With LDA, we obtain for Ca2 Mn1 Nb1 O6 (P4/mmm, No. 123) a density of electronic states g(E) within roughly 0.2 eV on either side of the Fermi level of 0.175 states/eV per atom, a spin polarisation in the vicinity of the Fermi level of -27.19 % and a largest atomic spin magnetic moment of 2.940 μB.